First-principles data

Within HSE06, a (101̄1)-oriented trigonal In₂Se surface (P3̄m1) (8.9 Å film) is found to have a DOS within ~0.2 eV of EF of 0.273 states/eV per atom.
Within LDA, a (101̄0)-oriented hexagonal Mn₅Ir surface (P6̄2m) (15.1 Å film) is found to have a DOS within ~0.2 eV of EF of 1.178 states/eV per atom.